DFT results

Crystal  Symmetry  Case  Method  Remark  Result
ZrSi₂  #63  freestanding 0.48-nm-thick (110)-oriented thin film, atomic layers: 8, termination: Si on both faces, as-cut spacing to next Si layer: 0.37 Å  PBEsol on rescaled r2SCAN geometries  not checked against measurements; partly reconstructed from the ideal cut  excess energy with respect to bulk at 0 K with diamond-cubic silicon as the reference for surplus atoms 0.704 eV/atom; excess energy normalized by nominal surface area (T = 0 K, extra atoms referred to diamond-phase Si) 1.64 J/m²
Al3Zr  I4/mmm  free-standing 1.15 nm diameter [100] nanowire, D023 structure, 24 atoms per repeat, as Al18Zr6  PBEsol on rescaled r2SCAN geometries  not checked against measurements  energy ΔE above the bulk crystalline phase (T = 0 K) 0.759 eV/atom; (E − E_bulk)/A at 0 K (A the nominal surface area) 2.04 J/m²
Al₂Sc  #227  freestanding 1.07-nm-thick (100)-oriented thin film, 11-atomic-layer slab with two Al-terminated surfaces  PBEsol on rescaled r2SCAN geometries  not checked against measurements  per-atom excess energy E_exc vs. bulk (0 K, extra atoms vs. Al metal) 0.311 eV/atom; nominal-area surface energy γ (0 K, excess atoms at the chemical potential of bulk Al metal) 1.49 J/m²
AuAl₂  #225  freestanding 3.12-nm-thick (111)-oriented thin film, 27 atomic layers thick, Al surface and Au subsurface layers on each side, 0.87 Å apart before relaxation  PBEsol on rescaled r2SCAN geometries  not checked against measurements  energy ΔE above the bulk crystalline phase (T = 0 K) 0.089 eV/atom; (E − E_bulk)/A at 0 K (A the nominal surface area) 1.23 J/m²